ordered Mg0.5Cd0.5Se0.25Te0.75 (R3m, No. 160), antimony-for-tellurium substitution (site 1 of 3), 1 in 12 by r2SCAN → lattice constant a 4.495 Å, lattice constant c 44.65 Å, doped-site bond distance d_avg, averaged over the 4 nearest neighbours 2.784 Å, volume change per atom -0.128 %
Hf2S8SnTi (C2/m, No. 12), ultrathin sheet, 1 layer by r2SCAN (remark: doubtful: it includes the strain energy of another functional's geometry) → heat of formation -1.37 eV/atom
ordered Hf0.8Zr0.2C (110) (I4/m, No. 87), 15.5 Å film by TASK → vacuum work function 3.28 eV
CaNiSi2 (C2/c, No. 15), arsenic-for-silicon substitution (4-fold site), 1 in 16 by PBEsol → substitution energy 0.13 eV
MgN2Ti (11-20) (R-3m, No. 166), 13.5 Å film by HSE06 → specific surface energy 2.53 J/m²
Ba6Pd2Zn, (11-20) film, about 8 Å thick (on the ordered crystal's own axes), with Ca for the outermost Ba by HSE12+SOC (remark: doubtful: the gap is so narrow that the bands may be crossed or inverted) → calculated min. direct gap 0.093 eV
ordered Ge1.25Si1.75C (P1, No. 1), neutral germanium vacancy (site 1 of 5), 32-atom cell by r2SCAN → largest displacement magnitude among host-lattice atoms 2.141 Å
Au5Ga2Ge2 (C2/m, No. 12), zinc-for-gallium substitution, 1 in 6 by r2SCAN → lattice constant a 12.98 Å, unit-cell parameter b 3.903 Å, lattice constant c 8.545 Å, doped-site bond distance d_avg, averaged over the 10 nearest neighbours 2.885 Å, volume change per atom -0.061 %
ordered TiTa0.5Nb0.5C2 (P4mm, No. 99), hafnium-for-titanium substitution (site 1 of 2), 1 in 8 by r2SCAN → density of states within about 0.4 eV of the Fermi energy 0.265 states/eV per atom
FeNb4P (P4/mcc, No. 124) by r2SCAN → density of states within about 0.4 eV of the Fermi energy 0.885 states/eV per atom
Au3Ca2Ga4In (P-4m2, No. 115), neutral native calcium interstitial, 30-atom cell, from the pure elements by PET-OMat-S (machine-learned potential) → E_f 0.78 eV
ordered Ga0.25Al0.75As (R3m, No. 160), lead-for-aluminum substitution (site 4 of 6), 1 in 18 by LDA (remark: doubtful) → total spin magnetic moment of the cell 0.248 μ_B, maximum spin magnetic moment on a single atom 0.052 μ_B